TlBi in Pm$\bar{3}$m; DFT (LDA); cell volume per atom: 28.9 Å³/atom